Computed values

We ran r²SCAN + defect scattering theory on the reconfigured defect derived from N substituting for Al in cubic Al3Li in Pm-3m, no. 221 (remark: not checked against measurements; a host atom left its site as it relaxed; another form has nearly the same energy) and found that its residual resistivity per atomic percent in the dilute limit is 12.7 μΩ cm per at.%.
We ran RPBE + defect scattering theory on O at a vacancy of Pt near Pt on Al's site in trigonal Pt2Al3 in P-3m1, no. 164 (on one Al 2d site) (remark: not checked against measurements) and found that its orientationally averaged specific residual resistivity (dilute limit) is 37.4 μΩ cm per at.%.